Simulation summary

Q: What does LDA give for the (11-20) facet of ordered Sc0.25In0.25Al0.5N in P3m1, trigonal (5.0-Å-thick slab) (remark: doubtful: it includes the strain energy of another functional's geometry)?
A: The specific surface energy is 1.81 J/m².

Task: estimate the PBEsol result for the (010) facet of Ga3NAsSb in Imm2, orthorhombic (9.8-Å-thick slab).
Answer: specific surface energy 0.34 J/m²

Q: What does SevenNet-l3i5 (machine-learned potential) give for the (10-10) facet of Al3CoNb2 in P6_3/mmc, hexagonal (8.9-Å-thick slab)?
A: The specific surface energy is 1.71 J/m².

Q: What does WC give for the (101) facet of Cu2SiSe4 in I-42m, tetragonal (18.9-Å-thick slab) (remark: doubtful: it includes the strain energy of another functional's geometry)?
A: The specific surface energy is 0.37 J/m².

Task: estimate the PBEsol result for the (10-10) facet of Cu3Ir in P6_3/mmc, hexagonal (13.4-Å-thick slab).
Answer: specific surface energy 2.20 J/m²

Q: What does r2SCAN give for the (110) facet of InZn2Mg3 in P4/mmm, tetragonal (6.9-Å-thick slab) (remark: doubtful: the cells may differ in a second way, such as a distortion that only some of them made, so their differences needn't come from the stated change)?
A: The specific surface energy is 0.74 J/m².

Q: What does MACE-MPA-0 (machine-learned potential) give for the (001) facet of Cu3NiPt2 in I4_1/amd, tetragonal (5.5-Å-thick slab)?
A: The specific surface energy is 1.47 J/m².

Q: What does PBEsol+D3 give for the (010) facet of SnAu2SrS4 in I222, orthorhombic (19.0-Å-thick slab) (remark: doubtful: it includes the strain energy of another functional's geometry)?
A: The specific surface energy is 0.70 J/m².

Q: What does PET-OMAD-S (machine-learned potential) give for the (110) facet of AlCuIrHf in F-43m, cubic (8.8-Å-thick slab)?
A: The specific surface energy is 1.69 J/m².

Task: estimate the HSE06 result for the (11-20) facet of CuScSe2 in P3m1, trigonal (15.5-Å-thick slab).
Answer: specific surface energy 0.53 J/m²

Q: What does LDA give for the (110) facet of AlAuScLi in F-43m, cubic (9.0-Å-thick slab) (remark: doubtful: it includes the strain energy of another functional's geometry)?
A: The specific surface energy is 1.56 J/m².

Q: What does LDA give for the (110) facet of sphalerite zinc telluride (4.3-Å-thick slab)?
A: The specific surface energy is 0.36 J/m².
In the lab, it shows a surface energy of 0.56 J/m² ((110) face, fracture energy, fracture experiments).

Q: What does r2SCAN+rVV10 give for the (0001) facet of CrBa3N3 in P6_3/m, hexagonal (5.4-Å-thick slab)?
A: The specific surface energy is 0.66 J/m².

Q: What does vdW-DF-C09 give for the (110) facet of Ga2In3Mg4 in C2/m, monoclinic (8.0-Å-thick slab) (remark: doubtful: it includes the strain energy of another functional's geometry)?
A: The specific surface energy is 0.81 J/m².

Task: estimate the PBEsol result for the (10-10) facet of D019 Ir3W (4.8-Å-thick slab).
Answer: specific surface energy 3.30 J/m²

Q: What does PBEsol give for the (11-20) facet of PdCeP in P6_3/mmc, hexagonal (8.3-Å-thick slab)?
A: The specific surface energy is 1.49 J/m².